Calculated properties

## tetragonal rutile O₂Sn, pair made of In on the Sn site and F on the O site, charge 0, atom: O with 2 Sn at 2.02 to 2.04 Å and 1 In at 2.14 Å, 2.1 Å from the defect
PBEsol ΔSCF on r²SCAN geometries results
remark: such values missed their lab check
O 1s core-level shift relative to the perfect crystal: -0.41 eV